First-principles data

1. GaIn₃O₆ (space group Ia3̄, #206): DFT-r2SCAN area-weighted mean surface energy from the Wulff construction 0.97 J m-2, percentage of total facet area from the dominant form in the equilibrium morphology 98 %, Wulff shape flatness 1, elongation of the Wulff shape 1, sphericity (Wulff construction) 0.85, 5 nm particle formation energy -1.768 eV per atom
2. Na₂GeTeO₆ (space group P3̄1c, #163), neutral vacant oxygen site, O-rich: DFT-r2SCAN formation energy 3.14 eV
3. thallium indium disulfide-III (space group P6₃/mmc, #194): r2SCAN+rVV10 ΔE for the lowest-energy site swap of two unlike atoms 1.98 eV
4. Zr3Al3N (space group Fd-3m), elements: metals: DFT-r2SCAN ΔE for the lowest-energy site swap of two unlike atoms 3.02 eV
5. Pt₂KS₃ (space group R3̄m, #166): r2SCAN+rVV10 modulus of rigidity (G) 19 GPa, tensile modulus 50 GPa
6. Ni₆HfSi₄(101̄7) slab (space group R3̄m, #166): DFT-r2SCAN WF 4.64 eV
7. usovite (Al₂MgCaBa₂F₁₄): DFT-r2SCAN magnetic moment per atom 0.00 μ_B/atom
8. ZrTi2Ga4 (space group I4/mmm), (101) surface, sites: 1: RPA, on RPBE's structures F adsorption energy (RPA) -1.52 eV
9. LiAsO₃ (lithium metaarsenate) (space group R3c, #161): DFT-r2SCAN ΔHf -1.57 eV per atom
10. Sn₄IrLi (space group I4/mcm, #140): r2SCAN+rVV10 ρ 9.09 g/cm3, E_compound − E_competing phases -35 meV atom⁻¹, crystal binding energy relative to isolated atoms 4.16 eV per atom, DOS at the Fermi level 0.20 per eV per atom
11. Sm3GaO6 (space group Cmc21): DFT-r2SCAN hydrogenic donor ionization energy ED 45.4 meV, aB* of a hydrogen-like donor 11.2 Å, static permittivity εs in the screened Coulomb potential of a point charge 14.0
12. BiAu₂Pd₃(112̄0) slab (space group P3̄m1, #164): RPA, on RPBE's structures OH adsorption energy (RPA) 0.93 eV
13. NbHf₄N₄ (space group I4/m, #87): DFT-PBEsol magnetic moment per atom 0.00 μ_B/atom
14. Ir₃Hf₂Ca(001) slab (space group P4/mmm, #123): PET-MAD, on structures that it relaxed and DFT didn't (remark: on (001), O next to Ca, H to Ca and Ir) MLIP energy of adjacent coadsorbed H₂O fragments (MLIP-relaxed structures) -1.96 eV
15. Zn₅Te₄S (space group Imm2, #44): DFT-HSE06 calculated minimum vertical gap between the valence and conduction bands 1.99 eV, calculated band gap including spin-orbit coupling 1.79 eV
16. Ba2Cd(BO3)2 (space group C2/m): DFT-HSE06 calculated band gap 5.04 eV
17. Nb₃₁RhN₃₂(100) slab (space group Pm3̄m, #221): DFT-r2SCAN (remark: perhaps lowered by a distortion) surface energy 1.07 J m-2
18. KSc3Se4 (space group P63/mmc): r2SCAN+rVV10 magnetic moment per atom 0.00 μ_B/atom
19. PbCrO₄B (space group Pnma, #62): r2SCAN+rVV10 ΔHf -2.25 eV per atom
20. Sn₇Be₁₆VGe₈As₃₂ (space group P4̄, #81): r2SCANh (remark: the magnetic order is undecided) magnetic moment per atom 0.02 μ_B/atom
21. MgSr₂TeO₆(110) slab (space group C2/m, #12): band alignment in G0W0 (on r2SCAN's bands) (remark: about 2.3 eV more on a face of like energy) IP (G0W0) 6.16 eV, EA (G0W0, most stable surface) 0.42 eV
22. AlZnSbS(011̄8) slab (space group R3m, #160): DFT-r2SCAN surface energy 0.49 J m-2
23. Ga₂Ce₅Ge (space group I4/mcm, #140): DFT-r2SCAN mean atomic volume 26.9 Å³ per atom
24. Co3Sn5Si (space group C2/m): DFT-r2SCAN ρ 7.30 g/cm3, E_compound − E_competing phases 204 meV atom⁻¹, crystal binding energy relative to isolated atoms 3.81 eV per atom, DOS at the Fermi level 0.32 per eV per atom
25. TaHfSe (space group P4/nmm, #129): optB86b-vdW mean atomic volume 19.8 Å³ per atom
26. MnCs₂Cl₅ (space group P4/mmm, #123): r2SCAN+U+rVV10 ΔHf -1.86 eV per atom
27. BiInSr(102) slab (space group Pnma, #62): r2SCAN+rVV10 surface energy 0.62 J m-2
28. Fe5Ga3Ge2 (space group Cmcm), (041) surface: DFT-r2SCAN surface energy 1.50 J m-2
29. NiV₂O₆ (nickel metavanadate) (space group P1̄, #2), face: (1 0 0): r2SCAN+U η_OER 1.08 V, ΔG(OH* → O*) 2.21 eV, OH adsorption free energy 2.31 eV
30. HfRhGe (space group Pnma): DFT-r2SCAN ΔHf -0.94 eV per atom
31. BaLaTe4 (space group C2/m), (40-1) surface: DFT-r2SCAN WF 4.21 eV
32. ZrTl₂Ge₃O₉ (space group P6₃/m, #176), neutral vacant oxygen site, O-rich: DFT-HSE06 formation energy 3.41 eV